1. Ga3AlGeSb2Te (space group Cm): WC (remark: doubtful: it includes the strain energy of another functional's geometry) E_f -0.14 eV/atom